DFT results

compound, symmetry, functional, long-wavelength index of refraction, clamped-ion dielectric permittivity ε(∞), n(589 nm), static electronic birefringence, optical anisotropy Δn (589 nm), constringence
Ti2(PO4)2(SeO4), Cc, r2SCAN shifted to the HSE06 gap, 1.84, 3.37, 1.89, 0.038, 0.045, 21